Computed values

At the r²SCAN level, a Zn atom (bonded to 4 O; to 5 O without the defect; 2.59 Å from the defect) at an O vacancy (charge 0; the missing O was bonded to 1 In, 2 Ga and 1 Zn; nearest metals In at 1.2 Å, Ga at 1.7 Å, Ga at 2.3 Å, Zn at 2.6 Å and In at 3.6 Å) in amorphous InGaZnO4 (cooled at 270 K/ps) (remark: such values missed their lab check; a learned potential made the glass) shows a ⁶⁷Zn quadrupolar coupling constant C_Q of 19.7 MHz and a quadrupolar asymmetry parameter ηQ of 0.76.